At the DFT-HSE06 level, SnGe3O8 [Immm] shows a calculated least direct gap of 3.37 eV, a calculated band gap with spin-orbit coupling of 3.37 eV, a density of 6.45 g/cm³ and an energy above competing phases of 42 meV/atom.